Task: estimate the PBE0-D3(BJ)/SMD//B3LYP-D4 result for Ge-H cleavage, Ge(SiH3)3-H cluster for SiGe, HF with H3O⁺, aqueous (3 further explicit waters, etchant at 1 mol/L, its parts already together, direct path with no adduct) (remark: this method missed its lab check; ωB97M-V's barriers for Ge and SiGe are far above those from measured etch rates).
Answer: ΔG‡(25 °C, largest rise from reactants or any earlier minimum) 141.4 kJ/mol and decadic logarithm of the Eyring–Polanyi rate per bond in s⁻¹ at 25 °C with the pre-formed etchant complex at 1 mol dm⁻³ -12.0

Q: What does rev-vdW-DF2 give for an ordered monolayer of the sulfonic acid C18H38O3S (R-SO3H → RSO3* + H*, R = octadecyl, H* on a surface anion) on bare rutile SnO2(110) (4.66 molecules per nm², 2 per cell) (remark: this kind of calculation missed its lab check; sensitive to the slab's thickness; such tilts were far too large; not every molecule is bonded to the surface)?
A: The average tilt of the tails away from the perpendicular to the surface is 37.5 °.

Q: What does TASK give for a Ge vacancy with added 3 H near the interface of pseudomorphic Si0.5Ge0.5 on Si(001) (3.5 Å into the Si0.5Ge0.5 from interface 1) (remark: one site in one model; one charge is only metastable; the same calculation in HSE06 missed its lab check)?
A: The ε(+1/0) − E_VBM, Si0.5Ge0.5 is -0.33 eV.

Task: estimate the RPBE result for Ru diffusion along the Σ11 symmetric tilt grain boundary of fcc Rh with boundary plane (113) and tilt axis [1-10] (remark: the same calculation in r2SCAN missed its lab check).
Answer: energy of Ru in the substitutional position above its ground-state configuration there 0.00 eV

Q: What does HSE06 hybrid DFT give for an O vacancy near the interface of orthorhombic Hf0.5Zr0.5O2(100) on amorphous Al2O3 (2.1 Å into the orthorhombic Hf0.5Zr0.5O2 from interface 1, at a site bonded to 2 Hf + 1 Zr) (remark: one site in one model; this method missed its lab check)?
A: The E(+2/+1) − Ev, orthorhombic Hf0.5Zr0.5O2 is 4.11 eV, the E_CBM(orthorhombic Hf0.5Zr0.5O2) − ε(+2/+1) is 1.46 eV, the (+2/+1) charge transition level above the VBM of amorphous Al2O3 is 3.82 eV, the E_CBM(a-Al2O3) − ε(+2/+1) is 1.62 eV, the E(+1/0) − Ev, orthorhombic Hf0.5Zr0.5O2 is 4.44 eV and the E_CBM(orthorhombic Hf0.5Zr0.5O2) − ε(+1/0) is 1.13 eV.

Task: estimate the optB86b-vdW on r²SCAN geometries result for V migration by the vacancy mechanism in OsAl (space group Pm-3m) (starting from V on Os's site and a vacancy of Os, whose lowest pair has V moved to Al's site) (remark: not checked against measurements; an upper bound; activation energies built on it missed their lab check).
Answer: 3D migration barrier 2.85 eV and maximum saddle-point energy of the dopant-moving jumps, with the lowest dopant–vacancy pair as zero 1.83 eV

Q: What does r²SCAN ΔSCF on r²SCAN+rVV10 geometries give for a surface Ti atom (bonded to H and 7 Si, and to C and Al of the adsorbate; 0.1 Å above the adsorbate-free surface's top heavy atom) beside reacted AlMeCl2 (inserted into a surface bond) on bare (001) surface of C54-TiSi2 (coverage 0.64 per nm²) (remark: its lab check passed, but had no case like this; the thin slab distorts; the surface is metastable, as it has a lower form; other products may be lower)?
A: The Ti 2p3/2 BE shift from the substrate signal is 0.55 eV, the initial-state contribution to the Ti 2p3/2 core-level shift relative to the substrate peak is 0.87 eV and the final-state contribution to the Ti 2p3/2 core-level shift relative to the substrate peak is -0.32 eV.

Q: What does r²SCAN+rVV10 give for FE PbTiO3 (tetragonal, P4mm, (001) orientation) contacted on both sides by VN(001) electrodes shorted together (16 cation planes thick, ending in TiO2 below and PbO above, rock-salt VN strained to fit the film, abrupt single-domain model, polarized away from the top interface, planes counted from the interface that the polarization points away from) (remark: not checked against measurements; the electrode is strained by up to 5.3%)?
A: The local cation–anion polar displacement normal to the interface at cation plane 13 is 0.36 Å, the local cation–anion polar displacement normal to the interface at cation plane 14 is 0.25 Å, the local cation–anion polar displacement normal to the interface at cation plane 15 is 0.29 Å and the local cation–anion polar displacement normal to the interface at cation plane 16 is 0.14 Å.

Q: What does HSE06 hybrid DFT give for Hf0.5Zr0.5O2:(La,W) in the polar Pca2₁ phase, on 6.25% and 3.12% of cation sites respectively (stress-free, one quasi-random Zr15Hf14La2WO64 cell) (remark: not checked against measurements)?
A: The ε∞ (mean) is 4.58.

Task: estimate the r²SCAN+rVV10 result for initially bare hexagonal La2O3(0001) after adsorption of 3.3 HF per nm² (1.20 nm² cell) (remark: a rebuilt layer, which a real surface needn't reach).
Answer: average Bader charge of added F bonded to 4 La, at least one of which lies more than 0.6 Å above it -0.83 e and average d(F–La) (added F bound to 4 La, one or more of which sit over 0.6 Å above it) 2.557 Å

Q: What does HSE06 hybrid DFT give for the Li_{Ga} defect in beta-gallium sesquioxide (space group C2/m) (charge 0, spin 1, on the Ga site with 4 O at a mean 1.84 Å, about C1 symmetry, nucleus: Ga with 6 O at 1.92 to 2.08 Å, 4.41 Å from the atom with the most spin) (remark: the isotropic part lacks core polarization)?
A: The A_iso(⁶⁹Ga) is -27.9 MHz and the ⁶⁹Ga anisotropic hyperfine parameter b (A∥ = a + 2b) is 0.25 MHz.

Q: What does r²SCAN+rVV10 give for the etch reaction ZnF2(s) + 2 iPrOH(g) → Zn(OiPr)2(g) + 2 HF(g) of ZnF2 bulk phase (space group P42/mnm)?
A: The overall reaction energy, normalised to the number of atoms removed is 3.45 eV.

Task: estimate the r²SCAN with half a core hole result for an O atom (neighbours Zn at 2.06 Å (which has 4 O), In at 2.12 Å (5 O), In at 2.17 Å (6 O), In at 2.37 Å (6 O)) in amorphous In-Zn-O with In:Zn = 2:1 (defect-free, quenched sample 6, 1 eV broadening, energy scale calibrated to ZnO's measured peak) (remark: not checked against measurements; a learned potential made the glass).
Answer: O K-edge absorption cross section at the 1st of 4 peaks 0.91 Mb, O K-edge absorption cross section at the 2nd of 4 peaks 0.97 Mb, maximum cross-section of the 3rd of 4 peaks in the O K-edge absorption spectrum 0.93 Mb and cross section at the 4th of 4 maxima in the O K-edge XANES 0.41 Mb

Q: What does r²SCAN+rVV10 give for the band of the wag of AsH2 bonded to Ge (one mode per cell) at the reacting site after the step AsH3(g) → AsH2* + H* (at the two atoms of one dimer (bare Ge and bare Ge)) on clean Si(001)-2×1, with its top two layers of Ge (2.4 nm² cell) (remark: the product may have lower forms)?
A: The harmonic vibrational frequency is 589 cm^-1 and the harmonic freq. (deuterated, H → D) is 425 cm^-1.

Task: estimate the optB86b-vdW result for PtSSe(S-Pt-Se)/ZrS2, halfway between AbC AcB and AbC BaC, PtSSe on top and its atoms listed from the bottom (sites lettered from the bottom, anions in capitals, strained to a common lattice) (remark: not checked against measurements; sensitive to the choice of valence shells).
Answer: ΔE vs. AbC AcB stacking 19.63 meV per unit cell and interlayer spacing d (between the facing atomic planes) 3.015 Å

Q: What does r²SCAN-D4/SMD//B3LYP-D4 give for the aqueous cleavage of the Ga-As bond of Ga(OH)2(H2O)-AsH2 (a cluster model of GaAs) by HF (1 further explicit water, etchant at 1 mol/L, a path on which the metal first binds the new group) (remark: this method missed its lab check; the metal has fewer neighbors than in many solids, so may react far more easily than its film; the metal may hold too few waters; ωB97M-V's barriers on metals are below measured ones)?
A: The ΔG‡(25 °C, largest rise from reactants or any earlier minimum) is 62.9 kJ/mol and the log10 of the pseudo-first-order Eyring rate constant per bond in s⁻¹ at 25 °C and 1 mol/L etchant is 1.8.

Task: estimate the r²SCAN+rVV10 result for MeOH adsorbed on α-cristobalite SiO2(101) with 4.9 Si-H per nm² (coverage 0.61 per nm², intact) (remark: not checked against measurements).
Answer: adsorbate binding energy Eb (more negative = stronger binding) -0.35 eV

Task: estimate the r2SCAN meta-GGA result for an In atom (bonded to 5 O; to 6 O without the defect; 3.01 Å from the defect) at interstitial H (charge -1; as H on metal; nearest metals In at 1.7 Å, In at 2.0 Å, In at 3.0 Å, In at 3.3 Å and In at 3.4 Å) in amorphous In-Ga-O with In:Ga = 3:1 (remark: such values missed their lab check, which had only other elements; a learned potential made the glass; usually not the lowest form at this charge).
Answer: ¹¹⁵In NMR quadrupolar coupling parameter C_Q -213 MHz and quadrupolar asymmetry parameter ηQ 0.85

Task: estimate the r²SCAN with a full core hole result for an O atom (of a hydroxyl; neighbours In at 2.20 Å (which has 6 O), In at 2.21 Å (5 O); H at 1.002 Å; 1.0 Å from the defect) at interstitial H (charge +1; as a hydroxyl; nearest metals In at 2.4 Å, In at 2.6 Å, Ga at 3.0 Å, In at 3.1 Å and In at 3.3 Å) in a-In–Ga–Zn–O with cation ratio In:Ga:Zn = 3:2:1 (remark: such values missed their lab check; a learned potential made the glass).
Answer: chemical shift of the O K absorption edge onset vs. the same atom with the defect absent 1.37 eV and shift in the center of gravity of the O K-edge absorption relative to the same atom without the defect 1.32 eV

Task: estimate the RPBE//rev-vdW-DF2 result for the reaction Zr(CH3)2Cp2* + H* → Zr(CH3)Cp2* + CH4* on Al-terminated D023-ZrAl3(110) (remark: the barrier may be far too high, as the path may not begin at the reactant's lowest pose).
Answer: Ea relative to separately adsorbed reactants 1.12 eV

Task: estimate the HSE06 hybrid DFT result for interstitial C near the interface of nitrided SiO2 on the polar faces of 4H-SiC (5.9 Å into the 4H-SiC from interface 1, the Si face, (0001), of 4H-SiC against nitrided SiO2, bonded to 1 C + 2 Si at charge +2, bonded to 1 C + 3 Si at charge -2) (remark: one site in one model; this method missed its lab check).
Answer: isotropic C-13 HFC of the atom with the most spin, q = 0 19.5 MHz

Q: What does r²SCAN+rVV10//rev-vdW-DF2 give for the reaction SiHCl3* → SiCl3* + H* on Si-terminated tetragonal MoSi2(112) precovered with 16.9 F per nm² (1.24 nm² cell) (remark: the same calculation in rev-vdW-DF2 missed its lab check on clean surfaces' barriers; the surface itself rearranges; the layer rearranges into a higher form than its reference, and a lower one may exist; the layer has a lower arrangement that the search missed; may include a further rebuilding of the surface; further bonds break past the saddle)?
A: The reverse activation energy relative to the separately adsorbed products is 2.62 eV.

Task: estimate the CCSD(T)//ωB97X-D3(BJ) result for the gas-phase dissociative electron attachment e⁻ + BMe2(SiMe3) → BMe(SiMe3)⁻ + CH3 (remark: not checked against measurements).
Answer: minimum energy thermochemically required for the reaction at 0 K 3.77 eV

Task: estimate the DFT (PBEsol) result for the band of the C-C stretch of CH bonded to two C (mixed with the Si-C stretch of C bonded to two C and Si; bend of CH bonded to two C; the 3rd highest in wavenumber of 3 such; one mode per cell) at the reacting site after the step N-H* + SiPh(OMe)3 → N-SiPh(OMe)2* + MeOH on β-Si3N4(0001) with surface densities of 6.0 nm⁻² for NH2 and 6.0 nm⁻² for NH (1.5 nm² cell) (remark: not checked against measurements; the product may have lower forms).
Answer: surface-normal component of the infrared intensity per cell 7.7 km/mol